crystal; symmetry; method; remark; enthalpy of formation [eV atom⁻¹]
CuGaAl; F4̄3m; MACE-MPA-0 (machine-learned potential); -; -0.1
MgZn₂SeTe₂; P3m1; LDA; -; -0.6
Cd₂HgS₃; P6₃mc; WC; doubtful: it includes the strain energy of another functional's geometry; -0.5
Cd₂Ge; Fm3̄m; PBEsol; -; 0.1